Simulation summary

3R-MoS$_{2}$ (space group R3m, #160), barium-on-molybdenum substitution by DD-RSH-CAM → nearest-neighbour Ba–S distance, charge state 0 2.70 Å, distance of the Ba atom from the lattice site, charge 0 1.17 Å, nearest-neighbour Ba–S distance, charge state -1 2.71 Å, distance of the Ba atom from the lattice site, charge -1 1.04 Å, nearest-neighbour Ba–S distance, charge state -2 2.72 Å, distance of the Ba atom from the lattice site, charge -2 0.88 Å